According to SevenNet-0 (machine-learned potential), Mn2Co3Si (Cmmm, No. 65) (+1.5% (001) biaxial strain) has a strain energy per atom of 1.460 meV atom⁻¹ and an average of the two in-plane principal stresses (tension taken as positive) of 1.432 GPa.
According to PET-MAD-S 1.6 (machine-learned potential), VZnGa2 (I-4m2, No. 119) (uniaxial ε_[001] = +2.4%, ε_⊥ = 0) has a strain energy per atom of 5.263 meV atom⁻¹ and an axial stress under uniaxial loading (tensile positive) of 4.726 GPa.
At the DFT-r2SCAN level, HfZrV6Ge4 (Amm2) (+2.4% biaxial strain in the (001) plane) shows a strain energy per atom of 15.81 meV atom⁻¹ and an average of the two in-plane principal stresses (tension taken as positive) of 6.575 GPa.
According to MACE-MPA-0 (machine-learned potential), Ir6NiRu (Cmmm, No. 65) (+2.4% (001) biaxial strain) has a strain energy per atom of 35.19 meV atom⁻¹ and an average of the two in-plane principal stresses (tension taken as positive) of 16.01 GPa.